First-principles data

r2SCAN predicts that a pair made of C on the Si site and a Cl atom occupying a C lattice site in 4H-SiC [No. 186] (4H polytype, charge +3, Cs symmetry, local vibrational mode: the 2nd highest of 4) (remark: may lie within the host's longitudinal optical band) has a Δω_harm (¹²C→¹³C at defect C) of -15.3 1/cm.
r2SCAN predicts that a pair made of a C atom occupying an O lattice site and a Ca atom occupying a Hf lattice site in monoclinic HfO₂ [No. 14] (charge -1, at a 3-fold site of O, C1 symmetry, local vibrational mode: the only one) (remark: its lab check passed, but had no case like this) has a Δω_harm (¹²C→¹³C at defect C) of -25.0 1/cm and a Δω_harm (¹⁶O → ¹⁸O at an O site 1.48 Å from the defect C) of -9.4 1/cm.
r2SCAN predicts that a pair made of a substitutional Te atom and O in an interstitial position in diamond cubic Si (charge 0, Cs symmetry, local vibrational mode: the highest of 2, an asymmetric Si-O-Si stretch) (remark: a nearby empty level may soften the modes too much) has a ν_harm(¹⁸O) − ν_harm(¹⁶O) for isotopic substitution of the defect O of -51.0 1/cm.
r2SCAN predicts that a pair made of a C atom occupying a Si lattice site and a Si-site vacancy in low quartz (SiO₂) (charge 0, C1 symmetry, local vibrational mode: the 2nd highest of 5, in a phonon gap) (remark: its lab check passed, but had no case like this; may depend on the cell's size and k-points) has a Δω_harm (¹²C→¹³C at defect C) of -9.4 1/cm and a ν_harm(¹⁸O) − ν_harm(¹⁶O) for isotopic substitution of the defect O of -3.5 1/cm.